1. cyclic CH2CH2CH2CH2CH2CH2CH2CH adsorbed on the Rh(211) surface: r2SCAN+rVV10//rev-vdW-DF2 (remark: the same calculation in rev-vdW-DF2 missed its lab check; the slab's lower magnetic state isn't used) formation energy (against CH4(g) and H2(g)) 5.34 eV
2. adsorbed COH on W(110): rev-vdW-DF2 (remark: this method missed its lab check) formation energy (against CH4(g), H2O(g) and H2(g)) 0.67 eV
3. BN on Al/Sc-terminated Al3Sc(111): r2SCAN+rVV10//rev-vdW-DF2 (remark: the same calculation in rev-vdW-DF2 missed its lab check) formation energy (against BH3(g), NH3(g) and H2(g)) -1.22 eV
4. O interstitial in amorphous In-Ga-Zn-O (In:Ga:Zn = 1:4:1), at a site where it rests at charge 0 as a peroxide ion, with O bonded to Ga at 1.84 Å, Zn at 2.04 Å, and O bonded to In at 2.22 Å, Ga at 2.28 Å, Fermi level at the conduction band minimum, against ½O2: HSE06 (relaxed in HSE06) (remark: a learned potential made the glass; not checked against measurements, and a related check on crystals missed; one site in one model; includes a lasting rearrangement of the glass; a lower form of another sort isn't counted) formation energy (charge -1) 0.07 eV
5. interstitial O in amorphous In-Ga oxide (In:Ga = 1:2), at a site where it rests at charge 0 as a peroxide ion, with O bonded to Ga at 1.95 Å, In at 2.18 Å, and O bonded to In at 2.14 Å, In at 2.15 Å, Fermi level at the conduction band minimum, against ½O2: r²SCAN (remark: a learned potential made the glass; not checked against measurements, and a related check on crystals missed; one site in one model) formation energy (charge 0) 0.54 eV
6. interstitial O near the interface of amorphous HfO2 on amorphous InGaZn4O7, 7.1 Å into the amorphous InGaZn4O7 from interface 1, bonded to 1 In + 1 O + 1 Zn at charge 0, bonded to 1 Ga + 1 In + 1 Zn at charge -2, Fermi level at the VBM of amorphous InGaZn4O7, against O2 molecules: HISS (remark: one site in one model; not checked against measurements) formation energy (charge 0) 0.69 eV
7. CH3C(C)N adsorbed on the Al-terminated Al3Ta(110) surface: optB88-vdW//rev-vdW-DF2 (remark: the same calculation in rev-vdW-DF2 missed its lab check) formation energy (against CH4(g), NH3(g) and H2(g)) 2.78 eV
8. vacant O site near the boundary between non-crystalline HfO2 and non-crystalline SiO2, 2.7 Å into the a-HfO2 layer from interface 1, bonded to 3 Hf, E_F at E_V(a-HfO2), reference: O2 molecules: HISS (remark: one site in one model; not checked against measurements) formation energy (charge 0) 7.02 eV
9. CHCHC adsorbed on θ-CuAl2(001) with Al termination: rev-vdW-DF2 (remark: this method missed its lab check) formation energy (against CH4(g) and H2(g)) 3.70 eV
10. an interstitial N2 molecule in amorphous In-Zn oxide (In:Zn = 5:1), at a site beside a void where it rests at charge 0 as an N2 molecule, with N bonded to no metal, and N bonded to In at 2.61 Å, Fermi level at the conduction band minimum, against N2 gas: r²SCAN (remark: a learned potential made the glass; not checked against measurements; without dispersion; one site in one model) formation energy (charge 0) 0.87 eV
11. cyclo[CH2CH2CHCHCH2CHCHCH] adsorbed on Si-terminated PtSi(011) (axes b < a < c): RPBE//rev-vdW-DF2 (remark: the same calculation in rev-vdW-DF2 missed its lab check; the surface itself rearranges) formation energy (against CH4(g) and H2(g)) 9.15 eV
12. adsorbed CH3C(CH2)CH2 on Ru(10-11): optB88-vdW//rev-vdW-DF2 (remark: the same calculation in rev-vdW-DF2 missed its lab check) formation energy (against CH4(g) and H2(g)) 1.93 eV
13. CH2OH adsorbed on Si-terminated Mo3Si(110): r2SCAN+rVV10//rev-vdW-DF2 (remark: the same calculation in rev-vdW-DF2 missed its lab check) formation energy (against CH4(g), H2O(g) and H2(g)) 0.92 eV
14. SiHCl adsorbed on Sc/Si-terminated ScSi(010) (axes c < a < b): RPBE//rev-vdW-DF2 (remark: the same calculation in rev-vdW-DF2 missed its lab check; some starts fell apart, so it may be short-lived) formation energy (against SiH4(g), HCl(g) and H2(g)) -1.29 eV
15. adsorbed Ni(CH3NC(CH2)NCH3) fragment on the Si-terminated (111) facet of NiSi2: rev-vdW-DF2 (remark: this method missed its lab check; some starts fell apart, so it may be short-lived) formation energy (against Ni(s), CH4(g), NH3(g) and H2(g)) 3.57 eV
16. O-site F dopant in a-InGaZnO4 (270 K/ps quench), O site, original bond lengths Ga–O 1.90 Å, Zn–O 1.98 and 2.05 Å, In–O 2.19 Å, E_F at the CBM, referenced to ½F2 and ½O2: HISS (remark: a learned potential made the glass; not checked against measurements; one site in one model; includes a lasting rearrangement of the glass) formation energy (charge -1) 0.51 eV
17. F interstitial in amorphous In-Ga-Zn-O (In:Ga:Zn = 2:1:2), site where it relaxes to a fluoride ion in charge state -1, d(F–Zn) = 2.06, 2.14 Å, d(F–In) = 2.10 Å, E_F = E_CBM, μ_F = ½E(F2): r²SCAN (remark: a learned potential made the glass; not checked against measurements; one site in one model; includes a lasting rearrangement of the glass) formation energy (charge -1) -2.84 eV
18. O(ads) on Ir(111) with an existing CH2CHCH2 coverage of 1.9 nm⁻², A = 1.03 nm²: r2SCAN+rVV10//rev-vdW-DF2 (remark: the same calculation in rev-vdW-DF2 missed its lab check on clean surfaces) formation energy (against H2O(g) and H2(g)) 0.45 eV, change in adsorption energy from the clean surface (positive if weaker) 0.03 eV
19. Al(CH3CH(CH2)CH3)(CH2CHCH2)/IrAl(110) (Al/Ir-terminated): optB88-vdW//rev-vdW-DF2 (remark: the same calculation in rev-vdW-DF2 missed its lab check) formation energy (against Al(s), CH4(g) and H2(g)) 2.88 eV
20. adsorbed Al(CH3)2 on Mo(110): r2SCAN+rVV10//rev-vdW-DF2 (remark: the same calculation in rev-vdW-DF2 missed its lab check; some starts fell apart, so it may be short-lived) formation energy (against Al(s), CH4(g) and H2(g)) -0.20 eV
21. Al(CH3CH(CH2)CH3)Cp adsorbed on Al-terminated RuAl(100): rev-vdW-DF2 (remark: this method missed its lab check) formation energy (against Al(s), CH4(g) and H2(g)) 7.19 eV
22. interstitial hydrogen near the Si(001)/SiO2 interface (model 3), 8.3 Å into the Si from interface 1, bonded to 2 Si at charge +1, bonded to 1 Si at charge -1, Fermi level at the VBM of Si, against H2 molecules: r²SCAN (remark: one site in one model; not checked against measurements) formation energy (charge +1) 1.07 eV, formation energy (charge 0) 1.64 eV, formation energy (charge -1) 2.15 eV
23. Cl on O's site in amorphous In-Ga-Zn oxide (In:Ga:Zn = 1:2:1), at an O site originally bonded to Ga at 1.84 Å, Ga at 1.87 Å, Zn at 2.33 Å, Fermi level at the conduction band minimum, against ½Cl2 and ½O2: HSE (remark: a learned potential made the glass; not checked against measurements; one site in one model) formation energy (charge +1) 1.17 eV, formation energy (charge -1) 2.85 eV
24. O interstitial in amorphous In-Ga-O (In:Ga = 3:1), site with a peroxide local minimum at q = 0, O–cation distances 2.20 Å (In) and 2.24 Å (In) at one end, 1.89 Å (Ga) and 2.14 Å (In) at the other, E_F = E_VBM + E_g, w.r.t. ½O2: DD-PBE0 (remark: a learned potential made the glass; not checked against measurements, and a related check on crystals missed; one site in one model) formation energy (charge 0) 0.70 eV, formation energy (charge -2) -1.06 eV
25. interstitial N2 in an amorphous In–Ga–Zn oxide with atomic ratio In:Ga:Zn = 10:1:1, at the edge of a void, where it stays intact as N2 at net charge 0, neither N attached to a metal, electron chemical potential at the CBM, N2 gas reservoir: HSE06 (relaxed in HSE06) (remark: a learned potential made the glass; not checked against measurements; without dispersion; one site in one model) formation energy (charge 0) 1.50 eV
26. Ti(CH3NCH2)(N(CH3)2)Cl2 adsorbed on Si/Ti-terminated C54-TiSi2(131) (axes a < b < c): optB88-vdW//rev-vdW-DF2 (remark: the same calculation in rev-vdW-DF2 missed its lab check) formation energy (against Ti(s), CH4(g), NH3(g), HCl(g) and H2(g)) -3.45 eV
27. AlCl3I adsorbed on the Al-terminated Al3Ti(110) surface: rev-vdW-DF2 (remark: this method missed its lab check; some starts fell apart, so it may be short-lived) formation energy (against Al(s), HCl(g), HI(g) and H2(g)) -5.80 eV
28. O interstitial in amorphous In-Zn-O (In:Zn = 1:3), at a site where it rests at charge 0 as a peroxide ion, with O bonded to Zn at 2.06 Å, Zn at 2.06 Å, In at 2.40 Å, and O bonded to Zn at 1.96 Å, Zn at 2.16 Å, Zn at 2.24 Å, Fermi level at the conduction band minimum, against ½O2: HSE (remark: a learned potential made the glass; not checked against measurements, and a related check on crystals missed; a single hole may be bound too weakly; one site in one model; a lower form of another sort isn't counted) formation energy (charge -1) 1.10 eV
29. O-site vacancy in 2:1 In:Ga amorphous oxide (cation atomic ratio), mean over 5 sites with 4 In around the O site, Fermi level at the conduction band minimum, against ½O2: HSE (remark: a learned potential made the glass; not checked against measurements) formation energy (charge +2) 2.85 eV
30. O interstitial in amorphous In-Ga-Zn-O (In:Ga:Zn = 2:1:1), site geometry at q = 0: peroxide, O(1)–Ga 2.01 Å, O(1)–In 2.18 Å, O(2)–In 2.20, 2.21, 2.60 Å, E_F = E_C, ½O2 reference: DD-PBE0 (remark: a learned potential made the glass; not checked against measurements, and a related check on crystals missed; a single hole may be bound too weakly; one site in one model) formation energy (charge -1) 0.20 eV
31. CCN on Al/Co-terminated CoAl(110): rev-vdW-DF2 (remark: this method missed its lab check) formation energy (against CH4(g), NH3(g) and H2(g)) 3.86 eV
32. interstitial O2 in an amorphous In–Ga–Zn oxide with atomic ratio In:Ga:Zn = 2:3:1, at a site next to a void, relaxing in charge state 0 to triplet O2 with one O–In bond of 2.53 Å and the other O not bonded to any metal, Fermi level at the CBM, relative to O2 gas: HSE (remark: a learned potential made the glass; not checked against measurements, and a related check on crystals missed; without dispersion; one site in one model) formation energy (charge 0) 1.02 eV, formation energy (charge -1) 0.08 eV, formation energy (charge -2) -0.55 eV